{"compound": "F-covered bixbyite In2O3(111) with 3.4 F atoms per nm²", "system": "reaction In(NMe2)2* + F* → In vacancy + InF(NMe2)2(g) at a top In atom (originally bonded to 3 O and 3 F), 1.78 nm² cell", "method": "rev-vdW-DF2//r2SCAN+rVV10", "remark": "not checked against measurements; a state may be metastable", "desorption energy of the etching product [eV]": 4.56}
{"compound": "detachment of CH3NC(CH3)NCH2 from the Ru adatom of Ru(CH3NC(CH3)NCH2)* on Ru(10-11), with CH3NC(CH3)NCH2 remaining on the surface", "method": "rev-vdW-DF2", "remark": "an earlier saddle may be higher", "Ru-C separation at the saddle point for the dissociating bond [angstrom]": 2.74, "ν_imag of the transition state (magnitude, slab frozen) [cm^-1]": 110, "total net Bader charge of the adsorbed species in the TS geometry [e]": -0.76, "ΔE_ZPE‡ for the forward reaction [eV]": -0.04}
{"compound": "gas-phase reaction ZnMe2 + HF → ZnMeF + CH4", "method": "transition-state theory on ωB97M(2)//PBE0-D3(BJ)", "remark": "not checked against measurements; the barrier from the reactants' complex may be much higher", "log10(k_obs/s⁻¹) under pseudo-first-order conditions, 100 Pa co-reactant, 200 °C": -0.8, "log10(k_obs/s⁻¹) under pseudo-first-order conditions, 100 Pa co-reactant, 300 °C": 0.0, "log10(k_obs/s⁻¹) under pseudo-first-order conditions, 100 Pa co-reactant, 400 °C": 0.6}
{"compound": "Pca2₁ HfO2 with 3.12% Mg on cation sites, compensated by vacancies on 1.56% of O sites", "system": "(111) film at -2% biaxial strain, one quasi-random Hf31MgO63 cell, single domain, axis 1 the long one and 3 along the polarization as counted from fluorite", "method": "PBEsol", "remark": "not checked against measurements", "clamped-film piezoelectric coefficient d33,f along the film normal [pm/V]": -2.62}
{"compound": "gaseous OsI3", "system": "name: osmium triiodide", "method": "B2GP-PLYP-D3(BJ)//ωB97X-D3(BJ)", "remark": "not checked against measurements", "IE_v [eV]": 8.02, "adiabatic ionization energy [eV]": 7.65, "adiabatic electron affinity [eV]": 3.00}
{"compound": "RP-phase Ca3Hf2O7", "system": "(001) film at 0% biaxial strain, space group Cmc21, the ideal Ruddlesden-Popper cell's axes a ≤ b, single domain at 0 K and fixed strain", "method": "LDA", "remark": "not checked against measurements", "ΔD/(ε_0 ΔE) normal to the film between E = ±1 MV/cm": 20.7, "out-of-plane induced polarization at 1 MV/cm [μC/cm2]": 1.74, "electrostatic energy density stored at 1 MV/cm along the film normal [J/cm³]": 0.88}
{"compound": "Si0.5Ge0.5(100)-(2×1) with its dimer atoms each bearing one F", "system": "etch step F2(g) → F (on a further Ge) + F (on a further Si), with the surface's Ge-Si parted (the first reaction of F2 near the Si-Ge back bond of (*Ge)SiF3; once the site has reacted with 2 F2), at a site where one Ge atom starts bonded to Si at 2.36, Ge at 2.43, Ge at 2.44, Ge at 2.45 Å, 1.22 nm² cell", "method": "transition-state theory on rev-vdW-DF2//r2SCAN+rVV10", "remark": "r2SCAN+rVV10 missed its lab check on barriers; another bond may react more easily; one random arrangement of the alloy; the saddle may be that of another motion", "log10 of the rate in s⁻¹ at which a free site reacts over the barrier with the gas at 1 Torr, 25 °C": 2.9, "log10 of the rate in s⁻¹ at which a free site reacts over the barrier with the gas at 1 Torr, 250 °C": 3.1, "log10 of the rate in s⁻¹ at which a free site reacts over the barrier with the gas at 1 Torr, 600 °C": 3.3}
{"compound": "Cu", "space_group": "Fm-3m", "system": "free-standing 0.92 nm diameter [100] nanowire, 21 atoms per repeat, 300 K, current along the wire", "method": "PBEsol on rescaled r2SCAN geometries", "remark": "not checked against measurements", "ballistic conductance for a Fermi level shift of -0.2 eV [G₀]": 8.85, "ballistic conductance for a Fermi level shift of -0.1 eV [G₀]": 9.69, "ballistic conductance for a Fermi level shift of +0.1 eV [G₀]": 10.1, "ballistic conductance for a Fermi level shift of +0.2 eV [G₀]": 8.18}